DFT results

optB86b-vdW predicts that GeCTe4 in Cc, No. 9 (remark: doubtful: it includes the strain energy of another functional's geometry) has an E_form of 0.5 eV/atom.
MACE-MPA-0 (machine-learned potential) gives TiTaCN in P4/mmm, No. 123 an E_form of -1.1 eV/atom.
DFT (PBE) predicts that NaBiGe2P4 in I-4, No. 82 has an E_form of 0.0 eV/atom.
SevenNet-0 (machine-learned potential) gives Li5SbO5 in C2/m, No. 12 an E_form of -1.9 eV/atom.
DFT (PBEsol) predicts that orthorhombic Co2Si has an E_form of -0.5 eV/atom. In the lab, it shows a formation enthalpy of -27.6 kcal/mol (Co2Si type, orthorhombic).
DFT (PBE) gives Re3Mn3In2C2 in P4mm (remark: not the ground state; doubtful: it includes the strain energy of another functional's geometry) an E_form of 0.2 eV/atom.
rSCAN predicts that ordered Si0.5Ge0.5 in Pmm2, No. 25 (remark: doubtful: it includes the strain energy of another functional's geometry) has an E_form of 0.0 eV/atom.
SevenNet-l3i5 (machine-learned potential) predicts that In3Li5O4 in Pm, No. 6 (remark: doubtful: it relaxed to a cell whose proportions differ from the given one's by over 8%) has an E_form of -1.2 eV/atom.
DFT (PBEsol) gives ordered ZnS0.5Se0.5 in P3m1, No. 156 (remark: doubtful: it includes the strain energy of another functional's geometry) an E_form of -0.7 eV/atom.
DFT (PBE) predicts that PbHg5Se6 in P3m1, No. 156 has an E_form of -0.2 eV/atom.
vdW-DF-C09 predicts that AgGaO2 in P4/mmm has an E_form of -0.8 eV/atom.
PET-OMAD-S (machine-learned potential) predicts that ordered Bi2Se1.5Te1.5 in C2, No. 5 has an E_form of -0.2 eV/atom.
MACE-MPA-0 (machine-learned potential) gives HfZrVN3 in I4mm an E_form of -1.5 eV/atom.
r2SCAN meta-GGA predicts that Ta4VN5 in P-6m2, No. 187 has an E_form of -1.3 eV/atom.
PET-MAD-S 1.6 (machine-learned potential) predicts that L12 MgAg3 has an E_form of -0.1 eV/atom.
DFT-LDA predicts that Co4NiPtCu2 in P2/m, No. 10 has an E_form of 0.1 eV/atom.
PET-OMat-S (machine-learned potential) predicts that CSi9 in I-4 has an E_form of 0.1 eV/atom.
PET-OMat-S (machine-learned potential) gives ordered CdS0.4Se0.4Te0.2 in R3m, No. 160 an E_form of -0.6 eV/atom.
PET-MAD-S 1.6 (machine-learned potential) predicts that ordered AuGaSe0.5Te1.5 in Fmm2, No. 42 (remark: doubtful: it relaxed to a cell whose proportions differ from the given one's by over 8%) has an E_form of 0.0 eV/atom.
r²SCAN+rVV10 gives SnPS3 in Pc an E_form of -0.5 eV/atom.
PET-MAD-S 1.6 (machine-learned potential) gives Ag2FBr in P4/mmm, No. 123 an E_form of -0.8 eV/atom.
vdW-DF-cx predicts that W4Pt3 in I4mm (remark: doubtful: it includes the strain energy of another functional's geometry) has an E_form of -0.1 eV/atom.
revPBE predicts that ordered Mg0.5Zn0.5O in P3m1, No. 156 has an E_form of -2.0 eV/atom.
DFT-LDA predicts that PbZnS2 in P3m1 (remark: doubtful: it includes the strain energy of another functional's geometry) has an E_form of -0.6 eV/atom.